DFT results

Formula; Symmetry; Case; Theory; Remark; Result
additional iridium atom in the amorphous GeS2 matrix; -; averaged over the lowest-energy site in each cell; r²SCAN; "not checked against measurements; a learned potential made the glass; the guest binds to a flaw of the glass in some cells"; "(+/0) thermodynamic transition level above the valence band edge 0.33 eV; (0/-) thermodynamic transition level above the valence band edge 0.66 eV"
cubic scandia; #206; N_O defect, total magnetic moment 1 μB for q = 0 and 0 μB for q = -1; HISS; this method missed its lab check; "(0/-) thermodynamic transition level above the valence band edge 2.93 eV; (0/-) thermodynamic transition level below the conduction band edge 3.72 eV"